Computed values

Within r2SCAN+SOC, the neutral boron self-interstitial in monoclinic Ba2Pd6BSb [C2/m, #12] (30-atom supercell, referenced to the pure elements) (remark: doubtful: it includes the strain energy of another functional's geometry) is found to have a ΔEf of 0.73 eV.

A lead atom occupying a tantalum lattice site (site 2 of 3) in trigonal Ta3Nb3W2C4 [P3m1, #156] (on 1 of 12 sublattice sites) was studied in r2SCAN, where its energy of substitution equals 4.33 eV.

Within PBEsol, TiVCrMn [P4mm] is found to have a Debye temperature from elastic constants of 492.8 K.

a tetragonal RaAgSF(100) slab [P4/nmm, #129] (4.3 Å thick) was studied in TASK, where its calculated energy gap equals 2.46 eV.

Within HSE06, D019 WCo3 [P63/mmc] is found to have a near-Fermi-level density of states (DOS, window half-width ≈ 0.4 eV) of 0.354 states/eV per atom, a spin polarization ratio near the Fermi energy of 12.44 % and a largest local spin magnetic moment μ_spin of 1.190 μB.

Mn substituting for Sn in Sn6SiO8 [F-43m] (16.7% Mn) was studied in PBEsol, where its calculated largest energy gap near the Fermi level equals 0.718 eV and its calculated gap between the highest occupied and lowest unoccupied levels equals 0.718 eV.

Within PET-OMat-S (machine-learned potential), a cadmium atom occupying a zinc lattice site (site 1 of 3) in monoclinic ordered Hg0.4Zn0.6Se [Cm, #8] (on 1 of 9 sublattice sites) is found to have an energy of substitution of 0.10 eV.

A neutral selenium vacancy (site 5 of 6) in monoclinic YTlP2Se6 [P21, #4] (calculated in a cell of 40 atoms) was studied in HSE06, where its calculated largest energy gap near the Fermi level equals 2.264 eV and its calculated gap between the highest occupied and lowest unoccupied levels equals 2.264 eV.

Rh substituting for Zr in monoclinic ZrO2 [P21/c] (1 in 8) was studied in PBEsol+SOC (remark: doubtful), where its net spin magnetisation per cell equals 0.858 μB, its largest local spin magnetic moment μ_spin equals 0.478 μB and its largest orbital moment magnitude on any atom equals 0.032 μB.

Within r2SCAN+rVV10, an orthorhombic Rb2Co2NiS4(110) slab [Fmmm, #69] (4.9 Å thick) is found to have a valence band maximum below the vacuum level of 2.81 eV.

a cubic MnRuNiGa(110) slab [F-43m, #216] (6.2 Å thick) was studied in PBEsol+DMFT, where its calculated energy gap equals 0.00 eV.

Within PBEsol, an iron atom occupying a germanium lattice site in Cu2Sb-type MnAlGe (on 1 of 8 sublattice sites) is found to have a near-Fermi-level density of states (DOS, window half-width ≈ 0.4 eV) of 0.513 states/eV per atom, a spin polarization ratio near the Fermi energy of -7.92 %, a net spin magnetisation per cell of 15.05 μB and a largest local spin magnetic moment μ_spin of 2.004 μB.

Experiment gives undoped LaAlO3 (perovskite, R-3c) a band gap of 5.6 eV. Within HSE06, a ruthenium atom occupying an aluminum lattice site in rhombohedral perovskite LaAlO3 (25% Ru substitution) (remark: doubtful) is found to have a calculated largest energy gap near the Fermi level of 1.845 eV.

trigonal FeCo8Ni3 [P-31m, #162] was studied in r2SCAN, where its mean atomic volume equals 10.8 Å^3/atom.

A sheet of ScBiSb2Se6 [Cm] (2 layers) was studied in HSE06+D3 (remark: doubtful), where its electron affinity χ equals 4.34 eV.

Within HSE06, a (10-10) slab of YZn2Ga (around 7 Å in thickness, indices relative to the ordered structure's axes, outermost Y exchanged for Gd) is found to have a total magnetic moment per atom of 0.91 Bohr magnetons per atom.

A tellurium atom occupying an iridium lattice site in monoclinic IrN2 [P21/c, #14] (on 1 of 16 sublattice sites) was studied in LDA (remark: doubtful), where its net spin magnetisation per cell equals 0.082 μB and its largest local spin magnetic moment μ_spin equals 0.020 μB.

An indium atom occupying a cadmium lattice site (4-fold site) in rhombohedral NaCd4As3 [R-3m, #166] (on 1 of 16 sublattice sites) was studied in r2SCAN, where its near-Fermi-level density of states (DOS, window half-width ≈ 0.4 eV) equals 0.106 states/eV per atom.

tetragonal LaRuIrB2 [I-4m2, #119] was studied in LDA (remark: doubtful: it includes the strain energy of another functional's geometry), where its heat of formation equals -0.54 eV atom⁻¹.

Within r2SCAN, a rhombohedral Co2NiCu(11-20) slab [R3m, #160] (4.9 Å thick) is found to have a near-Fermi-level density of states (DOS, window half-width ≈ 0.2 eV) of 0.735 states/eV per atom, a spin polarization ratio near the Fermi energy of -55.51 % and a largest local spin magnetic moment μ_spin of 2.074 μB.

Cd substituting for Au (11-fold site) in Au2Zn3Sn2 [P63/mmc] (1 in 12) was studied in vdW-DF3-opt2, where its near-Fermi-level density of states (DOS, window half-width ≈ 0.4 eV) equals 0.335 states/eV per atom.

monoclinic RbInP [C2/m, #12] was studied in r2SCAN, where its calculated smallest direct gap equals 1.325 eV.

Within HSE06, a neutral tellurium antisite on the tin site in trigonal SnGeTe3 [P-31m, #162] (30-atom supercell, referenced to the pure elements) (remark: doubtful: it includes the strain energy of another functional's geometry) is found to have a ΔEf of 1.02 eV.

Within HSE06, an antimony atom occupying a molybdenum lattice site in monoclinic ordered W0.5Mo0.5O2 [C2/m, #12] (on 1 of 6 sublattice sites) is found to have a near-Fermi-level density of states (DOS, window half-width ≈ 0.4 eV) of 0.140 states/eV per atom.

Within HISS, a tetragonal FeIr2Pt(100) slab [I-4m2, #119] (7.6 Å thick) is found to have a calculated energy gap of 0.00 eV.

Within MACE-MPA-0 (machine-learned potential), the (110) surface of ScHfRuCo [F-43m] (4.4 Å film) is found to have a surface energy σ of 1.70 J/m2.

a tetragonal Fe3Pt2Pd(101) slab [P4/mmm, #123] (10.4 Å thick) was studied in HSE06, where its total magnetic moment per atom equals 1.83 Bohr magnetons per atom.

Within MACE-MPA-0 (machine-learned potential), orthorhombic Ni6TiSi2Ge2 [Amm2, #38] is found to have a mean atomic volume of 12.5 Å^3/atom.

Within PBEsol, Cu4CoSnSiS7 [P1] (remark: not the ground state) is found to have a GH of 33.57 GPa, a Hill-averaged Young's modulus of 89.25 GPa, an ω_max(Γ) of the simulation cell of 493.6 1/cm, a largest local spin magnetic moment μ_spin of 1.916 μB, an excess enthalpy over a mechanical mixture of C2 Cu4CoSi2S7 and C2 Cu4CoSn2S7 of 2.371 meV per atom and a Voigt-Reuss-Hill Poisson ratio ν_VRH of 0.330.

Within HSE06, the (010) surface of CaH2F4 [Fddd] (12.6 Å film) is found to have a distance between the top and bottom atomic planes of the slab of 11.54 Å and a minimum interatomic distance of 1.030 Å.

Within MS0, a neutral B vacancy (5-fold site) in CsB3H8 [Cmcm] (72-atom cell) is found to have a net spin magnetisation per cell of 1 μB and a largest local spin magnetic moment μ_spin of 0.240 μB.

YPtP [P-6m2] was studied in LDA, where its near-Fermi-level density of states (DOS, window half-width ≈ 0.4 eV) equals 0.395 states/eV per atom.